Relaxed structures from a DFT study of C on Si's site next to Ti on Si's site in SiC (P63mc); 4H polytype

They can include metastable forms, forms that only their symmetry keeps from distorting, and reference structures, such as a clean host or a free molecule. Many lattices were held, and may come from another functional. Learned potentials proposed many of the starting structures, and made any amorphous part.

A supercell with the defect (81 C, 78 Si and 1 Ti atoms, charge -1, net moment 1 μB), relaxed in r2SCAN:
160
Lattice="-6.1558 10.6622 0 7.6948 -2.6655 -10.0772 -12.3116 -5.3311 0" pbc="T T T"
Si -6.135 -5.362 -10.071
Si -4.614 -2.667 -10.075
Si 1.555 -2.656 -10.076
Si 4.64 -2.675 -10.066
Si 0.014 5.379 -10.072
C -10.795 2.67 -8.393
C -6.163 -5.326 -8.187
C -3.085 -5.325 -8.189
C -7.697 -2.662 -8.189
C -4.615 -2.66 -8.186
C -1.541 -2.67 -8.191
C 1.539 -2.66 -8.185
C 4.605 -2.665 -8.182
C -9.235 0.003 -8.196
C -6.153 0.003 -8.193
C -3.075 0.001 -8.191
C 0 -0.002 -8.187
C 3.076 0.004 -8.187
C -4.608 2.664 -8.187
C -1.532 2.667 -8.188
C 1.539 2.664 -8.187
C -6.153 5.336 -8.19
C -3.079 5.331 -8.186
C -0.003 5.33 -8.188
C -7.692 2.685 -8.127
Si -4.621 -6.237 -7.611
Si -3.082 -3.556 -7.557
Si -0.001 -3.555 -7.559
Si -6.156 -3.55 -7.561
Si -7.695 -0.878 -7.567
Si -4.618 -0.883 -7.557
Si -1.542 -0.893 -7.562
Si 1.54 -0.886 -7.551
Si 4.611 -0.885 -7.554
Si -9.244 1.801 -7.626
Si -6.167 1.787 -7.57
Si -3.076 1.778 -7.557
Si 0.001 1.778 -7.556
Si 3.077 1.778 -7.552
Si -7.699 4.443 -7.559
Si -4.62 4.441 -7.559
Si -1.54 4.443 -7.556
Si 1.54 4.445 -7.563
Si -3.083 7.107 -7.553
Si 0.011 7.118 -7.608
C -7.704 -6.215 -5.655
C -9.236 -3.556 -5.653
C -6.156 -3.553 -5.667
C -3.08 -3.551 -5.659
C -10.774 -0.896 -5.665
C -7.695 -0.883 -5.671
C -4.615 -0.886 -5.659
C -1.543 -0.89 -5.668
C 1.538 -0.885 -5.655
C -12.301 1.782 -5.698
C -9.255 1.78 -5.697
C -6.151 1.776 -5.663
C -3.075 1.777 -5.658
C -0.003 1.776 -5.663
C -10.773 4.427 -5.698
C -4.619 4.443 -5.661
C -1.541 4.441 -5.657
C -7.695 4.457 -5.658
C -6.16 7.111 -5.663
C -3.084 7.109 -5.657
Si -6.15 -5.337 -5.053
Si -9.238 0.004 -5.053
Si -10.772 2.663 -5.052
Si -7.702 2.667 -5.066
Si 0.004 5.334 -5.05
Si -1.532 7.994 -5.053
Si -9.241 -5.328 -5.002
Si -7.694 -2.659 -5.042
Si -4.618 -2.664 -5.036
Si -1.539 -2.662 -5.031
Si -6.155 0.005 -5.04
Si -3.074 0.001 -5.03
Si -0.007 -0.001 -5.045
Si -4.619 2.664 -5.039
Si -1.538 2.661 -5.026
Si 1.535 2.659 -5.027
Si -9.235 5.329 -5.049
Si -6.159 5.334 -5.038
Si -3.081 5.331 -5.034
Si -4.628 8 -5.032
C -7.694 -2.659 -3.163
C -12.309 -0.001 -3.159
C -9.234 -0.009 -3.156
C -0.015 -0.003 -3.177
C -13.837 2.653 -3.172
C -10.769 2.663 -3.159
C -7.698 2.659 -3.164
C -12.3 5.324 -3.169
C -9.232 5.331 -3.156
C -6.156 5.329 -3.15
C -9.245 -5.336 -3.088
C -10.782 -2.679 -3.137
C -4.619 -2.667 -3.147
C -6.152 0.001 -3.15
C -3.072 0.001 -3.135
C -4.616 2.665 -3.15
C -1.539 2.654 -3.13
C -3.08 5.331 -3.143
C -7.692 8.005 -3.136
C -4.64 7.998 -3.147
Si -10.837 -4.455 -2.455
Si -7.669 -4.428 -2.513
Si -12.312 -1.777 -2.51
Si -9.24 -1.798 -2.519
Si -6.156 -1.775 -2.515
Si -3.081 -1.778 -2.511
Si -13.844 0.885 -2.519
Si -10.769 0.885 -2.525
Si -7.696 0.882 -2.525
Si -4.611 0.89 -2.516
Si -1.516 0.867 -2.484
Si -15.387 3.512 -2.522
Si -6.159 3.55 -2.525
Si -3.076 3.549 -2.513
Si -12.308 3.551 -2.527
Si -9.23 3.553 -2.527
Si -10.768 6.215 -2.518
Si -7.69 6.225 -2.52
Si -4.624 6.223 -2.514
Si -6.16 8.926 -2.489
C -15.377 3.4 -0.689
C -13.688 6.294 -0.677
C -11.123 -4.5 -0.584
C -12.324 -1.759 -0.619
C -9.256 -1.827 -0.625
C -6.141 -1.75 -0.62
C -1.431 0.793 -0.554
C -13.834 0.87 -0.625
C -10.765 0.884 -0.628
C -7.694 0.875 -0.626
C -4.592 0.897 -0.622
C -12.301 3.548 -0.631
C -6.157 3.547 -0.626
C -3.069 3.538 -0.621
C -9.221 3.56 -0.628
C -10.733 6.218 -0.623
C -7.667 6.249 -0.625
C -4.639 6.226 -0.622
C -9.24 8.885 -0.618
C -6.173 9.079 -0.563
Ti -15.437 5.368 -0.137
Si -10.834 -2.721 0.001
Si -7.674 -2.666 -0.009
Si -15.386 0.006 -0.003
Si -9.241 -0.028 -0.003
C -0.066 0.019 -0.005
Si -16.94 2.705 -0.004
Si -13.848 2.65 -0.008
Si -10.765 2.665 -0.006
Si -7.695 2.657 -0.002
Si -4.612 2.668 0.001
Si -12.278 5.334 -0.005
Si -9.207 5.345 -0.002
Si -6.154 5.329 -0.001
Si -10.771 7.995 0

A supercell with the defect (49 C, 46 Si and 1 Ti atoms, charge -1, net moment 1 μB), relaxed in r2SCAN:
96
Lattice="9.2337 5.3311 0 -9.2337 5.3311 0 0 5.3311 10.0772" pbc="T T T"
Si -1.513 2.632 0.002
Si 0.008 5.343 0.001
Si 6.189 5.321 0.01
C -0.02 10.666 1.693
C -1.543 2.668 1.888
C 1.532 2.669 1.89
C -3.07 5.331 1.888
C 0.001 5.335 1.893
C 3.075 5.332 1.889
C 6.147 5.332 1.898
C -4.618 8.003 1.894
C -1.543 7.997 1.886
C 1.538 8 1.884
C 4.615 7.997 1.889
C -6.15 5.35 1.964
Si -0.005 1.758 2.47
Si -1.538 4.443 2.517
Si 1.538 4.442 2.52
Si 4.613 4.444 2.526
Si -4.623 4.452 2.515
Si -6.159 7.11 2.527
Si -3.079 7.108 2.515
Si 0 7.114 2.513
Si 3.076 7.112 2.518
Si 6.154 7.11 2.52
Si -1.529 9.781 2.474
Si 1.53 9.796 2.46
C -1.538 4.437 4.409
C 1.538 4.443 4.418
C -6.159 7.123 4.429
C -3.076 7.106 4.411
C -0.002 7.105 4.407
C 3.075 7.107 4.42
C 6.156 7.109 4.416
C -4.622 9.779 4.427
C -1.529 9.774 4.388
C 1.518 9.776 4.389
C 4.626 9.773 4.421
C -0.005 12.421 4.384
Si -3.073 5.329 5.044
Si -0.005 5.33 5.027
Si -7.708 7.995 5.035
Si -4.615 7.997 5.04
Si -1.537 7.994 5.035
Si 1.531 7.998 5.037
Si 4.616 8.002 5.041
Si 7.698 7.994 5.036
Si -3.071 10.662 5.032
Si -0.003 10.658 5.032
Si 3.071 10.664 5.024
Si 3.069 5.335 5.072
C -0.015 5.327 6.894
C -4.606 7.985 6.916
C -1.536 7.986 6.934
C 1.528 7.988 6.932
C 4.612 7.999 6.92
C -3.068 10.656 6.918
C -0.003 10.66 6.919
C 3.071 10.656 6.926
C 6.165 10.662 6.936
C -1.535 13.333 6.934
C 1.511 13.326 6.923
C -6.173 10.657 6.985
Si -1.516 6.201 7.588
Si 1.469 6.212 7.614
Si -6.159 8.844 7.553
Si -3.076 8.879 7.557
Si -0.004 8.887 7.564
Si 3.066 8.869 7.559
Si 6.151 8.886 7.563
Si 4.622 11.542 7.558
Si -4.598 11.563 7.571
Si -1.533 11.557 7.561
Si 1.53 11.553 7.557
Si -0.009 14.256 7.582
C -6.146 8.731 9.386
C -4.462 11.616 9.41
C -1.423 6.128 9.522
C 1.189 6.167 9.484
C 3.051 8.848 9.453
C -3.058 8.861 9.452
C -0.014 8.911 9.458
C 6.159 8.903 9.457
C 4.651 11.522 9.453
C -1.493 11.586 9.453
C 1.524 11.563 9.452
C -0.018 14.413 9.511
Ti -6.21 10.69 9.961
Si 1.477 7.947 10.073
Si -3.035 10.67 10.07
Si 3.076 10.655 10.072
C 9.169 10.682 10.063
Si -4.601 13.328 10.07
Si 4.62 13.304 10.068
Si -1.525 13.377 10.076
Si 1.526 13.365 10.071

A supercell with the defect (49 C, 46 Si and 1 Ti atoms, charge -1, net moment 1 μB), relaxed in HSE06:
96
Lattice="9.2337 5.3311 0 -9.2337 5.3311 0 0 5.3311 10.0772" pbc="T T T"
Si -1.513 2.629 0.001
Si 0.008 5.342 0.002
Si 6.191 5.32 0.01
C -0.02 10.666 1.678
C -1.543 2.668 1.888
C 1.531 2.67 1.892
C -3.07 5.33 1.888
C 0.001 5.335 1.894
C 3.075 5.332 1.889
C 6.148 5.332 1.899
C -4.619 8.003 1.895
C -1.542 7.997 1.886
C 1.538 8 1.884
C 4.615 7.996 1.89
C -6.15 5.351 1.973
Si -0.005 1.756 2.468
Si -1.539 4.442 2.517
Si 1.538 4.442 2.52
Si 4.612 4.444 2.527
Si -4.626 4.453 2.516
Si -6.16 7.108 2.53
Si -3.079 7.107 2.515
Si 0.001 7.115 2.513
Si 3.075 7.112 2.518
Si 6.153 7.111 2.52
Si -1.527 9.782 2.471
Si 1.531 9.797 2.459
C -1.538 4.437 4.408
C 1.539 4.444 4.419
C -6.16 7.125 4.432
C -3.076 7.106 4.411
C -0.002 7.105 4.407
C 3.074 7.108 4.421
C 6.156 7.109 4.416
C -4.622 9.779 4.429
C -1.528 9.774 4.386
C 1.516 9.775 4.389
C 4.627 9.773 4.422
C -0.005 12.42 4.383
Si -3.073 5.33 5.045
Si -0.006 5.33 5.025
Si -7.709 7.995 5.035
Si -4.615 7.997 5.04
Si -1.537 7.994 5.034
Si 1.53 7.999 5.036
Si 4.616 8.002 5.04
Si 7.699 7.994 5.035
Si -3.07 10.661 5.03
Si -0.003 10.658 5.033
Si 3.071 10.664 5.021
Si 3.068 5.336 5.074
C -0.017 5.327 6.891
C -4.606 7.986 6.915
C -1.536 7.985 6.935
C 1.528 7.987 6.933
C 4.613 8 6.919
C -3.066 10.655 6.916
C -0.003 10.66 6.92
C 3.071 10.656 6.925
C 6.166 10.662 6.938
C -1.535 13.333 6.935
C 1.509 13.327 6.923
C -6.173 10.66 6.989
Si -1.516 6.2 7.59
Si 1.463 6.211 7.613
Si -6.16 8.842 7.554
Si -3.076 8.878 7.557
Si -0.004 8.888 7.565
Si 3.067 8.87 7.558
Si 6.151 8.886 7.564
Si 4.621 11.542 7.558
Si -4.593 11.563 7.569
Si -1.533 11.556 7.561
Si 1.53 11.553 7.557
Si -0.008 14.258 7.585
C -6.146 8.726 9.385
C -4.455 11.619 9.405
C -1.415 6.122 9.525
C 1.178 6.167 9.485
C 3.049 8.842 9.454
C -3.058 8.859 9.452
C -0.018 8.912 9.458
C 6.159 8.904 9.458
C 4.652 11.519 9.454
C -1.49 11.588 9.454
C 1.523 11.563 9.452
C -0.017 14.425 9.515
Ti -6.208 10.696 9.958
Si 1.469 7.946 10.075
Si -3.033 10.671 10.069
Si 3.075 10.653 10.071
C 9.169 10.682 10.063
Si -4.599 13.328 10.071
Si 4.617 13.302 10.067
Si -1.524 13.379 10.076
Si 1.528 13.367 10.07

A supercell with the defect (49 C, 46 Si and 1 Ti atoms, charge -1, net moment 1 μB), relaxed in PBEsol:
96
Lattice="9.2337 5.3311 0 -9.2337 5.3311 0 0 5.3311 10.0772" pbc="T T T"
Si -1.505 2.625 0.001
Si 0.011 5.346 0
Si 6.194 5.323 0.009
Si -1.524 8.047 -0.001
C -0.023 10.663 1.671
C -1.542 2.668 1.888
C 1.533 2.668 1.887
C -3.069 5.331 1.888
C 0.002 5.335 1.891
C 3.074 5.333 1.888
C 6.146 5.333 1.899
C -4.619 8.004 1.893
C -1.545 7.996 1.888
C 1.536 7.999 1.886
C 4.617 7.996 1.89
C -6.149 5.343 1.95
Si -0.004 1.754 2.465
Si -4.615 4.448 2.515
Si -1.536 4.441 2.517
Si 1.539 4.441 2.517
Si 4.612 4.445 2.526
Si -6.158 7.115 2.521
Si -3.079 7.108 2.515
Si -0.002 7.113 2.513
Si 3.076 7.111 2.517
Si 6.155 7.109 2.52
Si -1.528 9.781 2.472
Si 1.518 9.792 2.457
C -1.538 4.438 4.408
C 1.539 4.442 4.415
C -6.16 7.119 4.424
C -3.076 7.105 4.412
C -0.002 7.104 4.407
C 3.075 7.107 4.418
C 6.157 7.109 4.416
C -4.622 9.779 4.427
C -1.529 9.774 4.387
C 1.518 9.777 4.384
C 4.626 9.774 4.419
C -0.004 12.42 4.38
Si -3.072 5.33 5.046
Si -0.004 5.329 5.027
Si -7.709 7.995 5.034
Si -4.616 7.997 5.038
Si -1.536 7.994 5.036
Si 1.531 7.998 5.035
Si 4.616 8.001 5.041
Si 7.7 7.995 5.036
Si -3.072 10.662 5.032
Si -0.003 10.659 5.034
Si 3.07 10.662 5.023
Si 3.067 5.335 5.068
C -0.013 5.326 6.896
C -4.608 7.988 6.918
C -1.536 7.985 6.936
C 1.529 7.988 6.932
C 4.611 7.997 6.922
C -3.071 10.657 6.921
C -0.004 10.661 6.921
C 3.071 10.657 6.924
C 6.166 10.663 6.939
C -1.534 13.334 6.934
C 1.511 13.328 6.927
C -6.178 10.66 6.979
Si -6.159 8.853 7.549
Si -1.514 6.202 7.594
Si 1.472 6.214 7.614
Si -3.076 8.879 7.558
Si -0.003 8.887 7.564
Si 3.066 8.87 7.558
Si 6.15 8.885 7.563
Si 4.621 11.545 7.557
Si -4.607 11.56 7.57
Si -1.535 11.559 7.561
Si 1.53 11.555 7.556
Si -0.01 14.256 7.589
C -6.144 8.755 9.395
C -4.488 11.601 9.421
C -1.404 6.117 9.529
C 1.189 6.15 9.494
C -3.05 8.859 9.452
C -0.006 8.909 9.457
C 3.051 8.856 9.452
C 6.155 8.9 9.457
C 4.654 11.527 9.453
C -1.496 11.589 9.452
C 1.529 11.574 9.452
C -0.022 14.431 9.521
Ti -6.221 10.681 9.986
Si 1.489 7.942 10.068
Si 4.625 7.998 10.07
Si -3.035 10.666 10.069
Si 3.079 10.661 10.07
C 9.168 10.67 10.067
Si 4.63 13.309 10.07
Si 1.514 13.372 10.073

A supercell with the defect (49 C, 46 Si and 1 Ti atoms, charge -1, net moment 1 μB), relaxed in RPBE:
96
Lattice="9.2337 5.3311 0 -9.2337 5.3311 0 0 5.3311 10.0772" pbc="T T T"
Si -1.509 2.627 0
Si 0.01 5.344 0.001
Si 6.192 5.323 0.009
C -0.022 10.664 1.68
C -1.543 2.668 1.888
C 1.533 2.668 1.888
C -3.069 5.33 1.888
C 0.001 5.335 1.892
C 3.074 5.333 1.888
C 6.147 5.333 1.899
C -4.619 8.003 1.893
C -1.544 7.996 1.887
C 1.536 8 1.886
C 4.616 7.997 1.89
C -6.15 5.346 1.956
Si -0.004 1.755 2.468
Si -4.618 4.45 2.516
Si -1.537 4.442 2.517
Si 1.539 4.441 2.519
Si 4.612 4.445 2.527
Si -6.159 7.114 2.525
Si -3.079 7.108 2.515
Si -0.001 7.113 2.514
Si 3.075 7.112 2.517
Si 6.155 7.11 2.52
Si -1.528 9.782 2.474
Si 1.522 9.794 2.459
C -1.538 4.437 4.408
C 1.539 4.443 4.416
C -6.16 7.12 4.426
C -3.076 7.105 4.411
C -0.002 7.104 4.407
C 3.075 7.107 4.419
C 6.156 7.109 4.416
C -4.622 9.779 4.427
C -1.529 9.773 4.387
C 1.518 9.776 4.385
C 4.626 9.774 4.419
C -0.004 12.42 4.381
Si -3.072 5.329 5.046
Si -0.005 5.329 5.027
Si -7.709 7.995 5.034
Si -4.615 7.997 5.038
Si -1.536 7.994 5.036
Si 1.53 7.999 5.036
Si 4.616 8.001 5.04
Si 7.699 7.995 5.036
Si -3.071 10.662 5.032
Si -0.003 10.659 5.034
Si 3.071 10.663 5.023
Si 3.068 5.334 5.07
C -0.013 5.326 6.895
C -4.607 7.987 6.917
C -1.537 7.985 6.936
C 1.528 7.988 6.931
C 4.611 7.998 6.921
C -3.07 10.657 6.92
C -0.004 10.66 6.92
C 3.071 10.656 6.925
C 6.166 10.663 6.938
C -1.534 13.333 6.934
C 1.51 13.326 6.926
C -6.176 10.658 6.982
Si -6.16 8.849 7.549
Si -1.515 6.202 7.592
Si 1.473 6.215 7.615
Si -3.076 8.879 7.558
Si -0.004 8.886 7.563
Si 3.066 8.869 7.559
Si 6.151 8.885 7.563
Si 4.621 11.543 7.557
Si -4.604 11.562 7.57
Si -1.534 11.558 7.561
Si 1.53 11.554 7.557
Si -0.01 14.255 7.587
C -6.145 8.744 9.391
C -4.473 11.609 9.416
C -1.413 6.122 9.526
C 1.186 6.158 9.489
C -3.054 8.86 9.452
C -0.01 8.911 9.457
C 3.051 8.853 9.453
C 6.157 8.902 9.457
C 4.653 11.525 9.453
C -1.493 11.588 9.452
C 1.527 11.569 9.452
C -0.02 14.423 9.517
Ti -6.216 10.688 9.972
Si 1.485 7.944 10.068
Si 4.628 7.999 10.069
Si -3.032 10.667 10.07
Si 3.078 10.659 10.071
C 9.167 10.673 10.067
Si 4.626 13.306 10.069
Si -1.524 13.377 10.075
Si 1.517 13.368 10.072
